Simulation summary

Crystal	Symmetry	System	Functional	Remark	Result
H–Ge(100)(2×1) with one Ge–H bond per dimer atom	-	surface Ge atom (bonded to 3 Ge, and to Si of the adsorbate; level with the adsorbate-free surface's top heavy atom) beside the adsorbed product of the step Ge-H* + Si2Cl6 → Ge-Si(SiCl3)Cl2* + HCl (SiCl3 = trichlorosilyl), areal coverage of 0.78 per square nanometer	r2SCAN on r2SCAN+rVV10 geometries	the product may have lower forms	Bader charge of Ge (ground state) -0.09 e; Bader charge of Ge (with the core hole, counting its charge) -0.56 e
rutile germanium dioxide	P4$_2$/mnm	antimony dopant on a germanium site paired with the oxygen vacancy, charge +1, atom: Ge with 5 O at 1.80 to 1.90 Å, 2.1 Å from the defect	r²SCAN	the vacancy's electrons may be shared out unevenly	Bader charge of Ge (ground state) 2.40 e; change in the Bader charge of Ge (from the perfect crystal) -0.18 e